{"compound": "Ru (0001), bare", "system": "reaction Hf(NMe2)4 → C8H23HfN4* + H* (by C-H scission; Hf(NMe2)4 = tetrakis(dimethylamido)hafnium) at a full inhibitor layer of 1,2,4-triazole (bound by triazole → C2H3N3*; 3.8 per nm²), less one molecule per cell,, surface cell area 1.57 nm²", "method": "r²SCAN+rVV10", "remark": "not checked against measurements; an unconfirmed saddle", "transition-state energy (relative to the separated reactants) [eV]": -0.62, "activation barrier (from the adsorbed state) [eV]": 0.43, "shift of the transition-state energy by the inhibitor (inhibited less uninhibited surface, each at its best site) [eV]": 2.95}
{"compound": "silicon (space group Fd-3m) substitutionally doped with lead to 7.7×10²⁰ atoms/cm³ (1.56 atomic percent)", "system": "regularly spaced neutral dopants, constrained to the pristine r2SCAN cell, no SO coupling", "method": "r²SCAN", "remark": "not checked against measurements", "dopant scattering potential for electrons (rms matrix element times cell volume, between states 0.58 Å⁻¹ apart and 0.04 eV from the band edge) [eV Å³]": 27}
{"compound": "amorphous Ga2O3 (a-Ga2O3)", "system": "Ga atom (bonded to 4 O; 3.34 Å from the defect) at an O vacancy holding two H (charge +2; as one H on metal and a hydroxyl; the missing O was bonded to 3 Ga; nearest metals Ga at 1.8 Å, Ga at 1.9 Å, Ga at 2.4 Å, Ga at 3.1 Å and Ga at 3.5 Å)", "method": "r²SCAN", "remark": "not checked against measurements; a learned potential made the glass; without the cell's charged background, about 0.2 eV higher per unit of positive charge; with the core hole its sign may differ", "initial-state Ga 1s binding-energy shift (relative to its element's mean in the defect-free film) [eV]": 0.08, "initial-state Ga 1s binding-energy shift (relative to the same atom without the defect) [eV]": 0.26}
{"compound": "(001)-oriented polar orthorhombic Hf0.5Zr0.5O2 (space group Pca2_1) between short-circuited (110)-oriented molybdenum electrodes", "system": "8 cation planes thick, ordered alloy, bcc Mo strained to fit the film, abrupt single-domain model, polarization counted from cubic fluorite, polarized from bottom to top, with one O vacancy in the outermost layer at the bottom interface, one per 79 Å², neutral cell, planes counted from the interface that the polarization points away from", "method": "r²SCAN+rVV10", "remark": "not checked against measurements", "mean cation Bader charge in cation plane 7 [e]": 2.66, "mean cation Bader charge in cation plane 8 [e]": 2.26}
{"compound": "θ-CuAl2 (112)[1-10] STGB containing Cl substituted for Cu", "system": "1.21 solutes per nm² of boundary", "method": "r²SCAN", "remark": "may include another fault beside the boundary; a lower structure may exist", "shortest Cl-Al distance [Å]": 2.27, "expansion normal to the boundary, relative to the clean one [Å]": 0.12}
{"compound": "SiMe4 adsorbed on bare Si0.5Ge0.5(100), with buckled dimers (p(2×2))", "system": "coverage 0.82 per nm², intact", "method": "HSE06-D3//r²SCAN+rVV10", "remark": "the same calculation in r2SCAN+rVV10 missed its lab check; one random arrangement of the alloy", "adsorption energy (negative if bound) [eV]": -0.67}
{"compound": "HZO (HfZrO4)", "space_group": "P-1, No. 2", "system": "germanium substitutional on hafnium (Ge_Hf), ordered phase of the alloy", "method": "HSE", "distance from the Ge atom to its nearest neighbour, O (charge +2) [Å]": 1.80, "displacement of the Ge atom from the lattice site (charge +2) [Å]": 0.26, "distance from the Ge atom to its nearest neighbour, O (charge 0) [Å]": 1.85, "displacement of the Ge atom from the lattice site (charge 0) [Å]": 0.22, "distance from the Ge atom to its nearest neighbour, O (charge -2) [Å]": 1.94, "displacement of the Ge atom from the lattice site (charge -2) [Å]": 0.28}
{"compound": "Mo (110), bare", "system": "reaction MoO2Cl2 → MoO2Cl* + Cl* at a full inhibitor layer of CF3COOH (bound by CF3COOH → C2OF3* + O* + ½ H2; 3.9 per nm²), surface cell area 1.54 nm²", "method": "optB88-vdW//r²SCAN+rVV10", "remark": "not checked against measurements", "reaction energy (from the separated reactants to the adsorbed products) [eV]": -0.56}
{"compound": "adsorbate-free Si(001)-(2x1)", "system": "band of the symmetric Ge-Si stretch of SiH2 bonded to two Ge (one mode per cell) at the reacting site after the step SiH2(g) → SiH2* (at neighbouring atoms of two dimers in one row (bare Ge and bare Ge)), 2.4 nm² surface cell", "method": "GGA-PBEsol", "remark": "not checked against measurements; the product may have lower forms; less sure, as it couples to atoms that were held; rough, from few k-points", "infrared intensity (per cell, summed over both in-plane directions) [km/mol]": 5.7}
{"compound": "Pca2_1 ZrO2 (101) slab in vacuum (4 cation layers)", "system": "polarization along c, per 37 Å² cell: 3 H2O on each side, 1 H⁺ removed from the positive side and added to the negative side", "method": "r²SCAN+rVV10", "remark": "not checked against measurements", "effective coordination number in cation layer 1 (counted from the polarization's positive face)": 6.0, "effective coordination number in cation layer 2 (counted from the polarization's positive face)": 7.0, "effective coordination number in cation layer 3 (counted from the polarization's positive face)": 6.9, "effective coordination number in cation layer 4 (counted from the polarization's positive face)": 6.5}
{"compound": "aluminum arsenide (AlAs)", "system": "tellurium substitutional on arsenic (Te_As)", "method": "r²SCAN", "Bader charge of the Te atom (defect charge +1) [e]": -1.49}
{"compound": "gas-phase reaction BMe2(vinyl) → BHMe2 + C2H2", "method": "PBE0-D3(BJ)", "magnitude of the transition state's imaginary frequency [cm-1]": 160, "C-H distance in the transition state (breaking bond) [Å]": 1.996, "B-C distance in the transition state (breaking bond) [Å]": 1.839, "B-H distance in the transition state (forming bond) [Å]": 1.227}
{"compound": "a Si vacancy near the interface of SiO2 on 4H-SiC(11-20)", "system": "6.8 Å into the 4H-SiC from interface 2, at a site bonded to 4 C", "method": "HSE", "remark": "one site in one model; the defect moves or rebonds away from this site; this method missed its lab check", "transition level above valence band of amorphous SiO2 (+1/0) [eV]": 4.16, "transition level below conduction band of amorphous SiO2 (+1/0) [eV]": 3.31, "transition level above valence band of 4H-SiC (0/-1) [eV]": 2.10, "transition level below conduction band of 4H-SiC (0/-1) [eV]": 1.04, "transition level above valence band of amorphous SiO2 (0/-1) [eV]": 4.23, "transition level below conduction band of amorphous SiO2 (0/-1) [eV]": 3.24}
{"compound": "bare W(110)", "system": "inhibitor layer of phenol (bound by phenol → C6H5O* + ½ H2), 1.48 nm² cell", "method": "r²SCAN+rVV10", "remark": "this method missed its lab check on layers' densities and losses", "saturation coverage (until sites run out or further molecules gain over 2.0 eV less than the first) [molecules per nm²]": 2.7}
{"compound": "SnCl4 on the bare CoSi2(111) surface, terminated by a complete Si-Co-Si trilayer", "system": "non-dissociative adsorption, θ = 0.91 nm⁻²", "method": "r²SCAN+rVV10", "remark": "partly dissociated, with a bond stretched by over 18%; at best metastable, as a reacted form is lower in r2SCAN+rVV10", "deformation energy of the surface [eV]": 0.36, "deformation energy of the adsorbate [eV]": 3.11, "interaction energy of the deformed adsorbate and surface [eV]": -5.30, "nonlocal dispersion term of the adsorption energy [eV]": -0.55, "zero-point energy change on adsorption [eV]": -0.01, "highest harmonic wavenumber of the adsorbate [cm-1]": 376}
{"compound": "diplatinum silicide (Pt2Si)", "space_group": "I4/mmm, No. 139", "system": "vacancy on the silicon sublattice (V_Si)", "method": "r²SCAN", "remark": "not checked against measurements; a lower path may exist", "migration volume (in the basal plane) [Å³]": 8.4, "Vineyard attempt frequency (in the basal plane) [THz]": 9.2, "magnitude of the saddle's imaginary frequency (in the basal plane) [THz]": 4.9}
{"compound": "gaseous acnac", "system": "name: the neutral radical of the 4-methylamino-3-penten-2-onato ligand", "method": "B2GP-PLYP-D3(BJ)//ωB97X-D3(BJ)", "remark": "not checked against measurements; spin-contaminated", "anion vertical detachment energy [eV]": 2.70}
{"compound": "gaseous RuOF4", "system": "name: tetrafluorooxoruthenium", "method": "CCSD(T)//ωB97X-D3(BJ)", "remark": "not checked against measurements; a large triples correction", "vertical ionization energy [eV]": 12.04, "adiabatic ionization energy [eV]": 11.93}
{"compound": "a-InGaZnO4 at a low density of 4.75 g/cm³", "system": "O atom (bonded to 1 In and 2 Ga at 1.82 to 2.26 Å), defect-free, melt-quenched sample 6", "method": "HSE06 on r²SCAN geometries", "remark": "such values missed their lab check; a learned potential made the glass", "quadrupole coupling C_Q of ¹⁷O [MHz]": 5.73}
{"compound": "pair of neutral Li and Hg atoms in vacuum", "system": "Φ = V/VC, with VC the bare-nucleus Coulomb repulsion, lowest electronic state found", "method": "scalar-relativistic r²SCAN", "remark": "not checked against measurements", "screening function (2.6 Å apart)": -0.000128}
{"compound": "regular Al-O bonding site near the all-amorphous interface of Al2O3 on InGaZnO4", "system": "0.3 Å into the amorphous InGaZnO4 from interface 1, total charge 0, reaction: among the atoms of Al-O + H2, a step that breaks In-O, Zn-O, Zn-O and H-H and forms Zn-O, Zn-H, Zn-O and O-H", "method": "RPBE + transition-state theory with a kT/h prefactor", "remark": "one path at one site in one model; a more direct path may be much lower; not checked against measurements", "log10 of the zero-point-corrected forward rate per second (at 125 °C)": -7.8, "log10 of the zero-point-corrected forward rate per second (at 400 °C)": 0.9, "log10 of the zero-point-corrected reverse rate per second (at 125 °C)": 3.6, "log10 of the zero-point-corrected reverse rate per second (at 400 °C)": 7.6}
{"compound": "a shorted capacitor of polar (Pca21) Hf0.5Zr0.5O2 (111) between Ru(0001) electrodes", "system": "6 cation planes thick, ordered alloy, hcp Ru strained to fit the film, abrupt single-domain model, polarization counted from cubic fluorite, with La in place of all the outermost cations and 1/2 O removed for each outermost cation at its top interface", "method": "PBEsol with a finer k-mesh on r²SCAN+rVV10 geometries", "remark": "not checked against measurements", "energy difference between the polarities (polarized up minus down) [J/m²]": -0.16}
{"compound": "reaction Al(acac)(CH3)* → Al(acac)* + CH3* on Ni(111)", "system": "acac: acetylacetonate", "method": "r²SCAN+rVV10//rev-vdW-DF2", "remark": "the same calculation in rev-vdW-DF2 missed its lab check; the barrier may be too low, as DFT didn't follow the whole path", "activation barrier from the adsorbed reactant [eV]": 1.02}
{"compound": "reaction RhF6(g) + 5/2 SiH2Cl2(g) → RhSi(s) + 3/2 SiF4(g) + 5 HCl(g)", "method": "rev-vdW-DF2", "remark": "this method missed its lab check, putting depositions too far uphill", "electronic reaction energy [eV]": -12.84, "reaction free energy with each gas at 1 bar (200 °C) [eV]": -14.57, "reaction free energy with each gas at 1 bar (300 °C) [eV]": -14.92, "reaction free energy with each gas at 1 bar (400 °C) [eV]": -15.26}